PET-MAD-S 1.6 (machine-learned potential) gives a (100) slab of FrNaH2 (No. 129) (4.5 Å thick layer) a surface energy γ of 0.1 J m-2.

rVV10 predicts that a (100) slab of YbGa2Al2 (No. 139) (6.2 Å thick layer) (remark: doubtful: it includes the strain energy of another functional's geometry) has a surface energy γ of 1.0 J m-2.

r2SCAN predicts that a (110) slab of anti-post-perovskite V3PN (8.8 Å thick layer) has a surface energy γ of 2.2 J m-2.

optB88-vdW predicts that the (110) surface of Ti2TaMn (P4/mmm) (4.2 Å film) (remark: doubtful: it includes the strain energy of another functional's geometry) has a surface energy γ of 2.2 J m-2.

HSE06 predicts that a (100) slab of NbMoO4 (No. 119) (4.0 Å thick layer) (remark: doubtful: it includes the strain energy of another functional's geometry) has a surface energy γ of 0.9 J m-2.

PBEsol predicts that a (110) slab of Ni3Fe (No. 123) (3.5 Å thick layer) has a surface energy γ of 2.6 J m-2.

r2SCAN gives a (110) slab of Cr4Fe5 (No. 139) (11.8 Å thick layer) (remark: doubtful: the run may have ended in a false, metastable or unconverged electronic or spin state) a surface energy γ of 3.1 J m-2.

PBEsol gives a (110) slab of NbV4Mn5 (No. 123) (8.1 Å thick layer) (remark: doubtful) a surface energy γ of 3.2 J m-2.

PBEsol gives the (100) surface of MgCd2O3 (Cmc21) (15.8 Å film) a surface energy γ of 0.9 J m-2.

r2SCAN gives the (100) surface of Ba2IrO3 (Immm) (7.7 Å film) a surface energy γ of 1.2 J m-2.

HSE06 gives the (101) surface of Ta5RhPt4 (P4/mmm) (11.1 Å film) (remark: doubtful: it includes the strain energy of another functional's geometry) a surface energy γ of 3.0 J m-2.

PBEsol predicts that a (001) slab of YSc2Te4 (No. 12) (19.2 Å thick layer) has a surface energy γ of 1.0 J m-2.

r2SCAN+SOC gives a (101) slab of PtPd2Al (No. 140) (11.1 Å thick layer) (remark: doubtful: it includes the strain energy of another functional's geometry) a surface energy γ of 1.6 J m-2.

PBEsol predicts that the (100) surface of Ag2Te2Se (C2/m) (10.4 Å film) has a surface energy γ of 0.4 J m-2.

PBEsol gives a (11-20) slab of SrNiCu2 (No. 160) (8.2 Å thick layer) a surface energy γ of 1.2 J m-2.

r2SCAN gives a (100) slab of Ir3RhIn4 (No. 139) (4.6 Å thick layer) a surface energy γ of 1.4 J m-2.

PBEsol predicts that a (101) slab of ZrCo2Ni4 (No. 139) (7.3 Å thick layer) has a surface energy γ of 2.6 J m-2.

PET-OMat-S (machine-learned potential) predicts that a (010) slab of RbAgH2Br4 (No. 23) (4.0 Å thick layer) has a surface energy γ of 0.0 J m-2.

PBEsol gives the (010) surface of IrPdSi2 (Pmc21) (12.1 Å film) a surface energy γ of 2.1 J m-2.

r2SCAN predicts that a (001) slab of Al2MoO6 (No. 136) (17.1 Å thick layer) has a surface energy γ of 1.6 J m-2.

r2SCAN predicts that a (10-10) slab of Mg6Y2Zr (No. 191) (7.7 Å thick layer) has a surface energy γ of 1.0 J m-2.

SevenNet-l3i5 (machine-learned potential) gives a (100) slab of RhNi3 (No. 139) (7.1 Å thick layer) a surface energy γ of 2.2 J m-2.

r2SCAN predicts that a (100) slab of Cd3Zn2S5 (No. 44) (5.9 Å thick layer) has a surface energy γ of 0.5 J m-2.

MACE-MPA-0 (machine-learned potential) gives a (110) slab of WAs (No. 109) (7.1 Å thick layer) a surface energy γ of 1.2 J m-2.